DFT results

According to r2SCANh, Ti3BiCaNaO3F12 [Cc] (remark: without LO-TO splitting) has a highest zone-center phonon frequency of 943 cm-1.
At the GGA-PBEsol level, W2VTa2C2 [I4/mmm] shows a calculated band gap of 0.0 eV.
At the HSE level, TaZn2N3 [Cmc2_1] shows a lattice thermal conductivity along a at 300 K by the Boltzmann equation in HSE06 of 20.47 W/(m K), a lattice thermal conductivity along b at 300 K by the Boltzmann equation in HSE06 of 21.11 W/(m K), a lattice thermal conductivity along c at 300 K by the Boltzmann equation in HSE06 of 24.01 W/(m K), a free path beyond which half of the heat is carried at 300 K by the Boltzmann equation in HSE06 of 116.7 nm, a mean lattice thermal conductivity with one isotope of each element at 300 K by the Boltzmann equation in HSE06 of 22.76 W/(m K) and a share of the heat-carrying phonons' scattering that is by four-phonon collisions at 300 K by the Boltzmann equation in HSE06 of 6.5 %.
At the r2SCAN+U, with HSE06's ε∞ level, TiCuGd2O6 [P2_1/m] shows a highest vibration at Γ, with the longitudinal shift of 735 cm⁻¹ and a largest principal refractive index of 2.24.
According to r2SCAN+U, FeMnF5 [C2/c] has a volume of 13 Å³/atom.
At the GGA-PBEsol level, Tl6ZnRb6Ge6 [R-3] shows a volume of 33 Å³/atom.
At the rev-vdW-DF2 level, SbAs9Cl26 [P1] shows a formation energy of -0.8 eV/atom.
According to r2SCAN+rVV10, CuIn [P63/mmc] has a density of 8.08 g/cm³, an energy above competing phases of 79 meV/atom, a cohesive energy of 3.37 eV/atom and a states at Fermi level of 0.43 per eV per atom.
According to HSE, SnGeSeS [R3m] has a calculated band gap of 0.4 eV.
At the r2SCAN+rVV10 level, the (310) surface of K2TlAsTe3 [P213] shows a surface energy of 0.3 J/m2.
At the r2SCAN+rVV10 level, the (041) surface of CsDyCdTe3 [Cmcm] shows a surface energy of 0.4 J/m2.
At the Boltzmann equation in r2SCAN level, TaHfCu6Te7I [R3m] (temperature: 300) shows a mean lattice thermal conductivity at 300 K by the Boltzmann equation in r2SCAN of 0.75 W/(m K), a lattice thermal conductivity in its worst direction at 300 K by the Boltzmann equation in r2SCAN of 0.64 W/(m K), a ratio of the best direction's lattice thermal conductivity to the worst's at 300 K by the Boltzmann equation in r2SCAN of 1.53, a mean width of the phonons, as a share of their frequency, at 300 K by the Boltzmann equation in r2SCAN of 5.99 % and a share of the lattice thermal conductivity that is tunnelling between modes at 300 K by the Boltzmann equation in r2SCAN of 13.22 %.